First-principles data

r²SCAN-L run on Ba2MoWO6 (space group Fm-3m) finished: density of states within about 0.4 eV of the Fermi level = 0.236 states/eV per atom, spin polarisation near the Fermi level = -33.68 %, largest spin moment on one atom = 1.887 μB, energy of mixing from BaMoO3 and BaWO3 in the Pm-3m structure = -48.08 meV/atom